La3Ag4In2 (C2/m, no. 12) by r2SCAN → volume-normalized absorption cross section of a small nanosphere in water (400–700 nm) 27 μm²/μm³, volume-normalized absorption cross section of a small nanosphere in water (700–1350 nm) 5.9 μm²/μm³
ScHfTi (P-6m2, no. 187) by r2SCAN → N(E_F) 0.83 per eV per atom
C15H10BrFO3S (P-1, no. 2) by r2SCAN+rVV10 → m*_DOS (electrons) 6.1 m₀, N_C (300 K) 3.8e+20 cm⁻³, gap to the next-higher conduction band 0.05 eV, hole effective mass 4.5 m₀, hole DOS effective mass 6.4 m₀, effective density of states at the valence band edge at room temperature 4.1e+20 cm⁻³
Ba4Se2IBr (P2/m, no. 10) by r2SCAN+rVV10 → average Bader volume per Ba atom 30.2 Å^3, average Bader volume per Se atom 42.1 Å^3, average Bader volume per I atom 50.0 Å^3, average Bader volume per Br atom 41.9 Å^3
Ca3Cu2Si4 (C2/m, no. 12) by r2SCAN → plasma energy ħω_p 3.62 eV, root mean square (RMS) electron velocity on the Fermi surface 5.25 ×10⁵ m/s, product of electrical resistivity ρ and carrier mean free path λ 21.7 ×10⁻¹⁶ Ω m², minimum plasma frequency 2.14 eV, maximum plasma frequency 4.43 eV, ρ × λ (best axis) 15.1 ×10⁻¹⁶ Ω m²
ZrPtGa (P-62m) by r2SCAN → reflectance trough wavelength 750 nm, reflectance R(λ_dip) 50 %
Ba4OS3 (Pmm2, no. 25) by r2SCAN+rVV10 → nearest-neighbour bond length d(Ba–O) 2.52 Å, nearest-neighbour bond length d(Ba–S) 3.08 Å
TlNdP2S7 (P21/c, no. 14) by r2SCAN+rVV10 → volume 24.2 Å³ per atom